DFT-PBE gives ordered Ga0.5Al0.5P in P-4m2 ((001) biaxial strain, ε = -0.5%) an electron effective mass of 0.49 mₑ.